wurtzite AlN (space group P63mc), Ca on Al's site next to a vacancy of N, charge -1, spin 1/2, about C1 symmetry, nucleus: Al with 3 N at 1.88 to 1.94 Å, 3.17 Å from the atom with the most spin by DD-PBE0 on HSE06 geometries (remark: the sign means little, as η is near 1) → ²⁷Al quadrupolar coupling constant 4.24 MHz
sapphire (alumina), La–Zr defect pair (La_Al–Zr_Al), charge -1, spin 1, about C1 symmetry, nucleus: Al with 6 O at 1.73 to 2.03 Å, 3.32 Å from the atom with the most spin by r²SCAN on HSE06 geometries → ²⁷Al quadrupolar coupling constant -10.8 MHz, Voronoi spin population of the atom 0.005 electrons